Simulation summary

1. amorphous TiO₂ with 4.1 OH/nm², MoO2Cl2 adsorbed, lateral cell area: 1.46 nm²: r2SCAN+rVV10 (remark: one patch of a glass that a learned potential made) closest approach of the molecule's O to any surface Ti atom 2.08 angstrom, closest approach of the molecule's Mo to any surface O atom 2.14 angstrom, relative lengthening of the molecule's most elongated Mo-Cl bond upon adsorption 5 %, net Bader charge of the adsorbed molecule -0.06 e
2. TiN(100) (clean surface), MoO2Cl2 adsorbed, lateral cell area: 1.16 nm²: r2SCAN+rVV10 closest approach of the molecule's O to any surface Ti atom 1.91 angstrom, closest approach of the molecule's Mo to any surface N atom 2.03 angstrom, closest approach of the molecule's Cl to any surface Ti atom 2.45 angstrom, relative lengthening of the molecule's most elongated Mo-Cl bond upon adsorption 13 %, net Bader charge of the adsorbed molecule -1.60 e
3. bare TiSi₂(001) in the C54 phase, tricarbonyl(1,3-cyclohexadiene)ruthenium adsorbed, lateral cell area: 1.57 nm²: r2SCAN+rVV10 (remark: includes a rearrangement of the surface; the adsorbed molecule has a nearly broken bond; the slab has a lower form) closest approach of the molecule's O to any surface Ti atom 1.90 angstrom, closest approach of the molecule's C to any surface Si atom 1.89 angstrom, closest approach of the molecule's C to any surface Ti atom 2.19 angstrom, relative lengthening of the molecule's most elongated C-O bond upon adsorption 21 %, net Bader charge of the adsorbed molecule -4.00 e